Calculated properties

r2SCAN + T-matrix and Boltzmann transport predicts that B substituting for Ga (B_Ga) in ZnInGaO4 in R3m (RTA, T = 300 K, defect concentration 1×10²⁰ cm⁻³, charge state 0, ordered model) (remark: this method missed its lab check; the real, disordered material conducts heat much less well) has a phonon mean free path (MFP) at which cumulative κ reaches 50% of the total of 240 nm.

r²SCAN predicts that a free-standing wire, 0.76 nm across and running along [100], of TaC in Fm-3m (longitudinal transport at 300 K, one 18-atom Ta9C9 unit per period) (remark: not checked against measurements) has a ballistic conductance of 5.02 G₀, a G_ballistic/A of 0.866 ×10¹⁵ S/m², a per-area ballistic conductance ratio (G/A)/(G/A)_bulk of 0.920 and a conductivity relative to bulk at the same constant relaxation time of 0.774.

transition-state theory on ωB97M-V//r2SCAN+rVV10 gives the reaction O-Ni(iPr-amd)* + H2S → O-Ni(SH)* + HiPr-amd (co-reactant's ligand exchange; following O-H* + Ni(iPr-amd)2 → O-Ni(iPr-amd)* + HiPr-amd; the grafted Ni is bonded to one O and one OH of the surface; iPr-amd = N,N'-diisopropylacetamidinato) on hydroxylated (101) surface of α-cristobalite SiO2, 4.9 OH nm⁻², all single silanols (1.63 nm² supercell) (remark: r2SCAN+rVV10 missed its lab check on barriers; a lower path may exist; a spin crossing wasn't calculated; the reference surface isn't in its lowest form; the reference surface relaxed to a lower form) a log10 of the reaction rate per free site in s⁻¹ from the gas at 1 Torr and 100 °C of -6.2, a log10 of the reaction rate per free site in s⁻¹ from the gas at 1 Torr and 200 °C of -4.6, a log10 of the reaction rate per free site in s⁻¹ from the gas at 1 Torr and 300 °C of -3.6, a log10 of the reaction rate per free site in s⁻¹ from the gas at 1 Torr and 400 °C of -2.8, a log10 k (s⁻¹) for barrier crossing from the adsorbed state, 100 °C of 1.3 and a log10 k (s⁻¹) for barrier crossing from the adsorbed state, 200 °C of 3.7.

one-shot HSE06 on r2SCAN+rVV10 orbitals and geometries gives a free-standing (111) film of 5 cation layers cut from cubic (fluorite, Fm-3m) CeO2 (with 5 HF taken up on each face per 51 Å² cell) (remark: this method missed its lab check; some molecules are loosely bound and turn easily; sensitive to the arrangement of H; the k-mesh can miss a band edge) an ionization energy from the bulk VBM averaged over both surfaces of 8.59 eV.

r2SCAN+rVV10 on rev-vdW-DF2 geometries predicts that an ordered monolayer of the phosphonic acid C12H27O3P (R-PO(OH)2 → RPO3* + H2, R = dodecyl) on pristine Pt(111) (molecules packed at 3.75 per nm², 1 to a cell) (remark: this kind of calculation missed its lab check; such changes were mostly too negative) has a WF shift vs. uncoated substrate of -1.32 eV.

r²SCAN predicts that a Zn atom (bonded to 5 O at 1.99 to 2.23 Å) in amorphous oxide of Ga and Zn in the atomic ratio 1:5 (defect-free quenched configuration #6) (remark: such values missed their lab check; a learned potential made the glass) has a ⁶⁷Zn NQCC (C_Q) of -11.5 MHz and an asymmetry ηQ of the quadrupole coupling tensor of 0.72.

r2SCAN+rVV10 predicts that tetragonal (P42/nmc) ZrO2 with Mg on 3.12% of the cation sites, compensating vacancies on 1.56% of the O sites and uncompensated vacancies on 1.56% of the O sites (stress-free, one quasi-random Zr31MgO62 cell) has an effective CN of Mg of 5.2, a mean bond distance of Mg to its bonded neighbours of 2.101 Å, an effective CN of Zr of 6.6, a mean bond distance of Zr to its bonded neighbours of 2.153 Å, an effective CN of O of 3.4 and a mean bond distance of O to its bonded neighbours of 2.152 Å.

r2SCAN+rVV10 predicts that an M-phase (P21/c) Hf0.5Zr0.5O2 (101) film with 8 layers of metal ions and vacuum on both sides (Hf/Zr alternating plane by plane, after adsorption of 2 H2O per side per 41 Å² cell) (remark: not checked against measurements) has a cation layer 1 effective coordination number (layers numbered from the surface, mean of top and bottom) of 5.8, a cation layer 2 effective coordination number (layers numbered from the surface, mean of top and bottom) of 6.7, a cation layer 3 effective coordination number (layers numbered from the surface, mean of top and bottom) of 6.6 and a cation layer 4 effective coordination number (layers numbered from the surface, mean of top and bottom) of 6.7.

HSE06 gives Cl on O's site next to Mg on Ga's site in β-Ga2O3 in C2/m (charge +1, spin 1/2, on the O site with 3 Ga at a mean 1.91 Å and the Ga site with 6 O at a mean 2.00 Å, about C1 symmetry, nucleus: O with 3 Ga at 1.84 to 1.95 Å, 3.08 Å from the atom with the most spin) a Np↑ − Np↓ in the atom's PAW sphere of 0.017 electrons.

PBEsol gives Pd6 cluster on defective freestanding 1L-MoS2, with 1 of every 16 top-face S atoms missing (lowest-energy geometry found, no chemical reaction with the support) (remark: the same calculation in r2SCAN+rVV10 missed its lab check; each separated part has a vacancy of its own) an energy released per atom when isolated adatoms aggregate into the cluster (positive if exothermic) of -1.11 eV, an energy cost of splitting off one atom as an isolated adatom of -0.86 eV, a fragmentation energy into adsorbed clusters of 4 and 2 atoms of -0.43 eV and a fragmentation energy into adsorbed clusters of 3 and 3 atoms of -0.17 eV.

r2SCAN ΔSCF on r2SCAN+rVV10 geometries gives a surface As atom (bonded to 3 Ga, and to W of the adsorbate; 0.3 Å below the adsorbate-free surface's top heavy atom) beside the adsorbed product of the step WF6 → WF5* + F* on clean GaAs(110) surface (surface coverage 0.74 nm⁻²) (remark: its lab check passed, but had no case like this; the product may have lower forms; less sure, as electrons probably drifted into a level that the hole pulls down) an As 3d5/2 binding energy shift relative to the substrate peak of 0.22 eV and a final-state contribution to the As 3d5/2 core-level shift relative to the substrate peak of 0.09 eV.

DD-RSH-CAM gives the O interstitial (O_i) in ordered ZnSe0.25S0.75 in P-43m (ordered alloy) (remark: a lower state may be missing; this method missed its lab check on levels) a ZPL energy for electron capture by the +1 charge state of 2.99 eV, an E_rel (e⁻ capture at q = +1) of 0.70 eV, an average vibrational quantum for electron capture by a centre of charge +1 of 69 meV, a lower bound on the electron–phonon coupling strength (Huang–Rhys S) for electron capture at defect charge +1 of 10.2, a classical barrier for electron capture by multiphonon emission at a center of charge +1 of 1.87 eV and a photoluminescence peak energy for radiative recombination of a conduction-band electron with the defect in charge state +1 of 2.29 eV.

r²SCAN gives an O atom (bonded to 4 Zn at 1.96 to 2.08 Å) in amorphous oxide of In and Zn in the atomic ratio 1:3 (defect-free quenched configuration #6) (remark: such values missed their lab check; a learned potential made the glass) a ¹⁷O QCC (C_Q) of 1.93 MHz and an asymmetry ηQ of the quadrupole coupling tensor of 0.69.

harmonic transition-state theory on r2SCAN+rVV10//rev-vdW-DF2 gives the reaction CHNH* → HCN* + H* on Al-terminated Ni2Al3(10-11) (remark: the same calculation in rev-vdW-DF2 missed its lab check on barriers) a log10 of the forward rate constant in s⁻¹ at 200 °C of -5.9, a log10 of the forward rate constant in s⁻¹ at 300 °C of -2.5, a log10 of the forward rate constant in s⁻¹ at 400 °C of -0.1 and a log₁₀(k_−1/s⁻¹), reverse step, per site with θ = 1 for each reacting adsorbate, T = 300 °C of -1.9.

r2SCAN ΔSCF on r2SCAN+rVV10 geometries predicts that an O atom (bonded to S) of intact adsorbed MeSO3H on hydroxylated monoclinic ZrO2(-111) surface (4.5 bridging OH/nm²) (surface coverage 0.75 nm⁻²) (remark: its lab check passed, but had no case like this; at best metastable, as a reacted form is lower; a bond of the surface opens) has an EB(O 1s) (adsorbate-free surface E_vac = 0, calibrated to one experimental line) of 536.98 eV, an O 1s binding energy shift relative to the substrate peak of 2.32 eV, an initial-state term of ΔEB(O 1s) relative to the substrate line of 0.61 eV and a final-state contribution to the O 1s core-level shift relative to the substrate peak of 1.71 eV.

ωB97M-V/SMD//B3LYP-D4 gives the aqueous cleavage of the Si-Sb bond of Si(OH)3-SbH2 (a cluster model of antimony-doped silicon) by F⁻ (3 further explicit waters, etchant at 1 mol/L, associative path) (remark: this method missed its lab check; the change with temperature is unreliable) an overall free-energy barrier ΔG‡ (80 °C, largest climb from the reactants or any earlier minimum) of 48.7 kJ mol⁻¹ and a log10 of the reaction rate per bond in 1/s from the Eyring equation at 80 °C with 1 M etchant of 5.7.

HSE06 predicts that In on Hf's site near the interface of amorphous HfO2 on amorphous InGaZnO4 (1.5 Å into the amorphous HfO2 from interface 1, at a site bonded to 6 O) (remark: one site in one model; a metastable level; this method missed its lab check) has a defect level (0/-1) above EV of a-InGaZnO4 of 0.92 eV, an E_CBM(a-InGaZnO4) − ε(0/-1) of 1.70 eV, a defect level (0/-1) above EV of a-HfO2 of 0.62 eV and an E_CBM(a-HfO2) − ε(0/-1) of 4.94 eV.

RPBE on r2SCAN geometries predicts that a single interstitial Na atom in a-W50Si20N30 (relaxation started from the biggest holes in the network, averaged over sites) (remark: not checked against measurements; a learned potential made the glass; the glass settled further at some sites) has a heat of solution relative to bulk Na of 0.74 eV.

r²SCAN predicts that an O atom (bonded to 2 Ga and 1 Zn at 1.83 to 1.94 Å) in a-In–Ga–Zn–O with cation ratio In:Ga:Zn = 1:2:1 (defect-free quenched configuration #6) (remark: such values missed their lab check; a learned potential made the glass) has a ¹⁷O QCC (C_Q) of 4.07 MHz and an asymmetry ηQ of the quadrupole coupling tensor of 0.83.

HSE06 on r2SCAN geometries predicts that an O atom (bonded to 1 In, 1 Ga and 1 Zn at 1.85 to 2.13 Å) in a-In–Ga–Zn–O with cation ratio In:Ga:Zn = 4:1:1 (defect-free quenched configuration #6) (remark: such values missed their lab check; a learned potential made the glass) has a ¹⁷O QCC (C_Q) of 4.40 MHz.

DD-PBE0 on HSE06 geometries predicts that As on N's site next to Fe on Ga's site in wurtzite GaN in P63mc (charge +1, spin 2, about C3v symmetry, nucleus: Ga with 4 N at 1.92 to 1.98 Å, 2.85 Å from the atom with the most spin, mean of 3 alike) (remark: may be spin-contaminated) has an atomic spin population (Voronoi partitioning) of 0.003 electrons.

CCSD(T) with measured sublimation enthalpies gives the reaction NiCp2(g) + 5/16 (CH3)3CNH2(g) → Ni(s) + 35/16 CpH(g) + 5/16 HCN(g) a reaction enthalpy at 298 K of 0.97 eV.

r2SCAN+rVV10 on rev-vdW-DF2 geometries gives an ordered monolayer of the phosphonic acid C11H26NO3P (R-PO(OH)2 → RPO3H* + H*, R = 11-aminoundecyl, H* on a surface anion) on pristine (0001) face of the α polymorph of Al2O3 (molecules packed at 2.56 per nm², 1 to a cell) (remark: not checked against measurements; protons moved, so the layer isn't quite the equation's product; includes a rearrangement of the surface) an energy of reaction per attached molecule starting from the unfunctionalised substrate and the gas (negative if downhill) of -5.45 eV.

r2SCAN+rVV10 predicts that the band of the rock of CH3 bonded to N (mixed with the rock of CH3 bonded to C; the lower in wavenumber of 2 such; 6 modes per cell) at the reacting site after the step Si-H* + Hf(NEtMe)4 → Si-Hf(NEtMe)3* + HNEtMe on Si0.5Ge0.5(100)-(2×1) with the single dangling bond of every dimer atom passivated by H (1.2 nm² surface cell) (remark: one random arrangement of the alloy; the product may have lower forms) has a harmonic frequency ω of the band's lowest-frequency mode of 1097 1/cm, a highest harmonic frequency in the band of 1130 1/cm, a harmonic wavenumber for polarization perpendicular to the surface of 1116 1/cm and a harmonic IR band position for light polarized parallel to the surface of 1106 1/cm.

r2SCAN+rVV10 gives Ga-substituted polar orthorhombic ZrO2 with Ga on 6.25% of cation sites and 1.56% of the O sites vacant to compensate it (ε = +1% (biaxial), (001) film, Zr30Ga2O63 SQS supercell, uniform P reversal, oxygen moving across the cation planes via a Pbcm structure) a transition-state cell volume normalized per cation site of 33.32 Å3 and a calculated energy gap (at the transition state) of 3.7 eV.

HSE06 gives diffusion of the F_N-V_N complex in zinc-blende BN (path: the lowest for long-range travel, charge +3) (remark: the pair may not be bound; a rival form or path lies close; not checked against measurements) an activation volume for migration (positive when the barrier increases with pressure) of 3.3 Å3, a biaxial strain sensitivity of the activation energy for migration, (001) plane, tension positive, signed minimum over orientations of -371 meV/%, a dE_m/dε for in-plane biaxial strain, (001) plane (ε > 0 in tension, max. over orientations) of 46 meV/%, a minimum strain derivative of the migration barrier over orientations, uniaxial stress along [110] (tensile strain positive) of -365 meV/% and a maximum strain derivative of the migration barrier over orientations, uniaxial stress along [110] (tensile strain positive) of 47 meV/%.

r2SCAN on r2SCAN+rVV10 geometries gives the reaction Hf-O + NH3 → Hf-NH2 + H-O of one molecule with one Hf-O bond in amorphous Hf2Si2O5N2 (at one 2.33 Å bond picked as typical, with the attacked Hf bonded to 5 O and 2 N, and the leaving O to 1 Si and 2 Hf at angles of 87° and 108° to the bond) (remark: barely checked against measurements; a learned potential made the glass; other bonds change too; probably about 0.2 eV too low, to judge by coupled cluster on molecules; the search is unsure in glasses with a metal; includes the molecule's move from another atom, where it may react more easily; the attacked bond doesn't fully break) an ETS − E(lowest state of the molecule beside the bond) of 1.44 eV.

r2SCAN+rVV10 gives the reaction O-H* + Mn(EtCp)2 → O-Mn(EtCp)* + EtCpH (first ligand exchange) on hydroxylated monoclinic HfO2(-111), with 2.3 terminal OH and 2.3 bridging OH per nm² (1.31 nm² cell) (remark: this method missed its lab check on barriers; a lower path may exist; crowded by its periodic images) an activation barrier from the adsorbed state of 0.58 eV and a reverse reaction barrier relative to the adsorbed product state of 0.53 eV.

r²SCAN predicts that V_O with added Cl near the a-La2O3/a-SiO2 interface (a-La2O3 side of interface 1, d = 1.8 Å) (remark: one site in one model; a lower electronic state wasn't relaxed; not checked against measurements) has a binding energy Eb referenced to an isolated Cl atom, positive for a bound state, with the defect charge unchanged at 0 of 5.56 eV and an Eb(Cl) at EF = EC of a-La2O3 (vs. free Cl atom, Eb > 0 means bound) of 5.56 eV.

PBEsol on r2SCAN geometries predicts that Pd diffusion via vacancies in IrO2 in P4_2/mnm (substitutional on the Ir site, paired with V_Ir) (remark: not checked against measurements; a structure wasn't relaxed in its final electronic state; activation energies built on it missed their lab check) has a migration energy along [110] of 4.44 eV, an upper bound on the barrier to 3D long-range migration, Em of 4.49 eV and a maximum saddle-point energy of the dopant-moving jumps, with the lowest dopant–vacancy pair as zero of 3.19 eV.

LC-ωPBE-D3(BJ)/SMD//B3LYP-D4 predicts that the aqueous cleavage of the Si-N bond of SiF2-NH in the ring SiF2NH(SiH2NH)3 (a cluster model of silicon nitride) by HF2⁻ (3 further explicit waters, etchant at 1 mol/L, associative path) (remark: this method missed its lab check) has a reactant-complex free energy at 25 °C, referenced to the free reactants of 22.5 kJ mol⁻¹, a Gibbs free energy of the first transition state (Si-F bond formation) relative to the separated reactants at 25 °C of 37.2 kJ mol⁻¹, a ΔG for forming the first intermediate, an adduct, from the separate reactants at 25 °C of 10.5 kJ mol⁻¹, a ΔG(TS2, 2 H transfers) vs. separated reactants at 25 °C of 26.2 kJ mol⁻¹, a relative free energy at 25 °C of the adduct formed as the second intermediate, with the sum of the isolated reactants set to zero of 2.1 kJ mol⁻¹ and a ΔG(separated reactants → adduct IM3) at 25 °C of 2.4 kJ mol⁻¹.

HISS predicts that a Si vacancy near the interface of Al2O3 on 4H-SiC(0001) (0.8 Å into the 4H-SiC from interface 1, the Si face, (0001), of 4H-SiC against Al2O3, at a site bonded to 3 C + 1 O, Fermi level at the VBM of 4H-SiC, against Si) (remark: one site in one model; the defect moves or rebonds away from this site; a broken-symmetry spin state; not checked against measurements) has an E_form(q = 0) of 8.70 eV.